Compound  Space group  System  Functional  Remark  ⁴⁷Ti isotropic hyperfine coupling constant [MHz]  Axial component of the ⁴⁷Ti hyperfine tensor, (A∥ − a_iso)/2 [MHz]  ⁴⁷Ti quadrupolar coupling constant [MHz]  EFG asymmetry parameter η  Voronoi spin population of the atom [electrons]  Integrated p spin density inside the atomic PAW sphere [electrons]
anatase TiO2  I41/amd  vacancy of Ti, charge -1, spin 1/2, about Cs symmetry, nucleus: Ti with 6 O at 1.80 to 2.23 Å, 3.18 Å from the atom with the most spin  DFT-HSE06  this charge is never the stable one; the state is in doubt  1.14  -0.05  33.7  0.64  -0.004  -0.001